Calculated properties

With r2SCAN+U, we obtain for tetragonal Cr3O4 in I41/amd, #141 a Cr 3d PDOS per atom integrated over occupied states of 4.2, a chromium 3d band centre (filled states only, valence band top at zero) of -2.88 eV, an O 2p PDOS per atom integrated over occupied states of 5.0 and an oxygen 2p band centre (filled states only, valence band top at zero) of -5.08 eV. With r2SCAN meta-GGA, we obtain for orthorhombic La3AgZn in Cmcm, #63 a Zn 3d PDOS per atom integrated over occupied states of 9.9 and a mean energy of the filled zinc 3d states measured from the Fermi level of -7.15 eV. Calculations on rhombohedral K2ZnSnF6 in R-3, #148 with r2SCAN meta-GGA yield a K 3p PDOS per atom integrated over occupied states of 6.0, a potassium 3p band centre (filled states only, valence band top at zero) of -12.78 eV, a Zn 3d PDOS per atom integrated over occupied states of 10, a zinc 3d band centre (filled states only, valence band top at zero) of -4.76 eV, a Sn 5s PDOS per atom integrated over occupied states of 1.8 and a tin 5s band centre (filled states only, valence band top at zero) of -3.67 eV. Calculations on orthorhombic Y6ZnAl5 in Cmmm, #65 with r2SCAN meta-GGA yield an Y 4d PDOS per atom integrated over occupied states of 2.3, a mean energy of the filled yttrium 4d states measured from the Fermi level of -2.00 eV, a Zn 3d PDOS per atom integrated over occupied states of 9.9, a mean energy of the filled zinc 3d states measured from the Fermi level of -7.30 eV, an Al 3p PDOS per atom integrated over occupied states of 2.2 and a mean energy of the filled aluminum 3p states measured from the Fermi level of -2.11 eV. With r2SCAN meta-GGA, we obtain for CaY2GaN in P4/mmm an Y 4d PDOS per atom integrated over occupied states of 1.8, a mean energy of the filled yttrium 4d states measured from the Fermi level of -2.04 eV, a Ga 4s PDOS per atom integrated over occupied states of 1.3, a mean energy of the filled gallium 4s states measured from the Fermi level of -5.75 eV, a Ga 4p PDOS per atom integrated over occupied states of 2.9 and a mean energy of the filled gallium 4p states measured from the Fermi level of -1.09 eV. Calculations on 1T-LiTiS2 in P-3m1 with r2SCAN meta-GGA yield a Ti 3d PDOS per atom integrated over occupied states of 2.7, a mean energy of the filled titanium 3d states measured from the Fermi level of -3.16 eV, a S 3p PDOS per atom integrated over occupied states of 4.9 and a mean energy of the filled sulfur 3p states measured from the Fermi level of -4.17 eV. Calculations on trigonal CaCo2P2 in P-3m1, #164 with r2SCAN meta-GGA yield a Co 3d PDOS per atom integrated over occupied states of 8.0, a mean energy of the filled cobalt 3d states measured from the Fermi level of -2.07 eV, a P 3p PDOS per atom integrated over occupied states of 4.0 and a mean energy of the filled phosphorus 3p states measured from the Fermi level of -4.25 eV. Calculations on orthorhombic La3Rh2Au2Ge4 in Immm, #71 with r2SCAN meta-GGA yield a La 5d PDOS per atom integrated over occupied states of 2.1, a mean energy of the filled lanthanum 5d states measured from the Fermi level of -2.55 eV, a La 4f PDOS per atom integrated over occupied states of 0.2, a mean energy of the filled lanthanum 4f states measured from the Fermi level of -2.03 eV, a Rh 4d PDOS per atom integrated over occupied states of 8.3 and a mean energy of the filled rhodium 4d states measured from the Fermi level of -2.95 eV. Calculations on LaYPdAu in Amm2 with r2SCAN meta-GGA yield a Pd 4d PDOS per atom integrated over occupied states of 9.3, a mean energy of the filled palladium 4d states measured from the Fermi level of -3.26 eV, an Au 5d PDOS per atom integrated over occupied states of 9.5 and a mean energy of the filled gold 5d states measured from the Fermi level of -5.34 eV. With r2SCAN meta-GGA, we obtain for tetragonal Ba2ScPd3As4 in P-4m2, #115 a Ba 5p PDOS per atom integrated over occupied states of 6.0, a mean energy of the filled barium 5p states measured from the Fermi level of -13.38 eV, a Sc 3d PDOS per atom integrated over occupied states of 1.8, a mean energy of the filled scandium 3d states measured from the Fermi level of -1.94 eV, a Pd 4d PDOS per atom integrated over occupied states of 9.3 and a mean energy of the filled palladium 4d states measured from the Fermi level of -3.05 eV. Calculations on orthorhombic RbScP2S6 in Fdd2, #43 with r2SCAN+rVV10 yield a Rb 4p PDOS per atom integrated over occupied states of 6.0, a rubidium 4p band centre (filled states only, valence band top at zero) of -9.57 eV, a Sc 3d PDOS per atom integrated over occupied states of 1.6, a P 3p PDOS per atom integrated over occupied states of 2.9, a S 3p PDOS per atom integrated over occupied states of 4.6 and a sulfur 3p band centre (filled states only, valence band top at zero) of -1.90 eV. Calculations on trigonal BiSbTeO6 in P-31c, #163 with r2SCAN meta-GGA yield an O 2p PDOS per atom integrated over occupied states of 5.0 and an oxygen 2p band centre (filled states only, valence band top at zero) of -4.05 eV. Calculations on Fe2TaTe3 in P21/m with r2SCAN+rVV10 yield a Fe 3d PDOS per atom integrated over occupied states of 6.7, a mean energy of the filled iron 3d states measured from the Fermi level of -2.71 eV, a Ta 5d PDOS per atom integrated over occupied states of 4.2, a mean energy of the filled tantalum 5d states measured from the Fermi level of -2.78 eV, a Te 5s PDOS per atom integrated over occupied states of 1.8 and a mean energy of the filled tellurium 5s states measured from the Fermi level of -11.72 eV. Calculations on Rb2KZnF6 in I4/m with r2SCAN meta-GGA yield a Rb 4p PDOS per atom integrated over occupied states of 6.0, a mean energy of the filled rubidium 4p states measured from the Fermi level of -7.81 eV, a K 3p PDOS per atom integrated over occupied states of 6.0, a mean energy of the filled potassium 3p states measured from the Fermi level of -10.07 eV, a Zn 3d PDOS per atom integrated over occupied states of 9.7 and a mean energy of the filled zinc 3d states measured from the Fermi level of -4.64 eV. With r2SCAN meta-GGA, we obtain for monoclinic Co2Ni5Cu2 in C2/m, #12 a Co 3d PDOS per atom integrated over occupied states of 7.7, a mean energy of the filled cobalt 3d states measured from the Fermi level of -3.01 eV, a Ni 3d PDOS per atom integrated over occupied states of 8.8, a mean energy of the filled nickel 3d states measured from the Fermi level of -2.17 eV, a Cu 3d PDOS per atom integrated over occupied states of 9.7 and a mean energy of the filled copper 3d states measured from the Fermi level of -3.10 eV. With r2SCAN meta-GGA, we obtain for Ni14ZnSn in P4/mmm a Ni 3d PDOS per atom integrated over occupied states of 8.8, a mean energy of the filled nickel 3d states measured from the Fermi level of -2.20 eV, a Zn 3d PDOS per atom integrated over occupied states of 10, a mean energy of the filled zinc 3d states measured from the Fermi level of -7.33 eV, a Sn 5s PDOS per atom integrated over occupied states of 1.4 and a mean energy of the filled tin 5s states measured from the Fermi level of -9.08 eV. With r2SCAN meta-GGA, we obtain for MgHf3Ni8 in R3m a Hf 5d PDOS per atom integrated over occupied states of 3.2, a mean energy of the filled hafnium 5d states measured from the Fermi level of -2.85 eV, a Ni 3d PDOS per atom integrated over occupied states of 8.8 and a mean energy of the filled nickel 3d states measured from the Fermi level of -2.22 eV. Calculations on monoclinic Mn2FeGeC in C2/m, #12 with r2SCAN meta-GGA yield a Mn 3d PDOS per atom integrated over occupied states of 5.6, a mean energy of the filled manganese 3d states measured from the Fermi level of -2.98 eV, a Fe 3d PDOS per atom integrated over occupied states of 6.6, a mean energy of the filled iron 3d states measured from the Fermi level of -3.06 eV, a Ge 4s PDOS per atom integrated over occupied states of 1.6 and a mean energy of the filled germanium 4s states measured from the Fermi level of -9.46 eV. Calculations on monoclinic LaAsO3 in P21/m, #11 with r2SCAN meta-GGA yield an As 4p PDOS per atom integrated over occupied states of 1.7, an arsenic 4p band centre (filled states only, valence band top at zero) of -4.16 eV, an O 2p PDOS per atom integrated over occupied states of 4.9 and an oxygen 2p band centre (filled states only, valence band top at zero) of -3.03 eV. With r2SCAN meta-GGA, we obtain for orthorhombic Mg14AlBi in Amm2, #38 an Al 3p PDOS per atom integrated over occupied states of 3.1, a mean energy of the filled aluminum 3p states measured from the Fermi level of -2.81 eV, a Bi 6s PDOS per atom integrated over occupied states of 1.9, a mean energy of the filled bismuth 6s states measured from the Fermi level of -11.47 eV, a Bi 6p PDOS per atom integrated over occupied states of 4.3 and a mean energy of the filled bismuth 6p states measured from the Fermi level of -3.52 eV. Calculations on monoclinic Na3NpO4(OH)2·2H2O in P21/c, #14 with r2SCAN meta-GGA yield a Np 6d PDOS per atom integrated over occupied states of 1.8, a neptunium 6d band centre (filled states only, valence band top at zero) of -3.10 eV, a Np 5f PDOS per atom integrated over occupied states of 3.6, a neptunium 5f band centre (filled states only, valence band top at zero) of -1.71 eV, an O 2p PDOS per atom integrated over occupied states of 4.8 and an oxygen 2p band centre (filled states only, valence band top at zero) of -2.42 eV. With r2SCAN+rVV10, we obtain for monoclinic La6SiSe2S3 in C2/m, #12 a La 5d PDOS per atom integrated over occupied states of 2.1, a La 4f PDOS per atom integrated over occupied states of 0.2, a mean energy of the filled lanthanum 4f states measured from the Fermi level of -2.35 eV, a Si 3p PDOS per atom integrated over occupied states of 2.9, a mean energy of the filled silicon 3p states measured from the Fermi level of -1.47 eV and a Se 4p PDOS per atom integrated over occupied states of 4.5. Calculations on tetragonal PrSbTe in P4/nmm, #129 with r2SCAN+rVV10 yield a Pr 5d PDOS per atom integrated over occupied states of 2.1, a Sb 5s PDOS per atom integrated over occupied states of 1.7, a mean energy of the filled antimony 5s states measured from the Fermi level of -9.06 eV, a Sb 5p PDOS per atom integrated over occupied states of 3.3, a mean energy of the filled antimony 5p states measured from the Fermi level of -2.58 eV and a Te 5s PDOS per atom integrated over occupied states of 1.7. With r2SCAN+U, we obtain for triclinic Mn3Cr3Ti2O16 in P1, #1 an O 2p PDOS per atom integrated over occupied states of 4.8 and an oxygen 2p band centre (filled states only, valence band top at zero) of -3.25 eV.